SrPd2As2P2 [Immm] by PBEsol (remark: doubtful: the cell and its end members may not have kept one structure) -> energy of mixing from SrPd2P4 and SrPd2As4 in the I4/mmm structure 27.93 meV/atom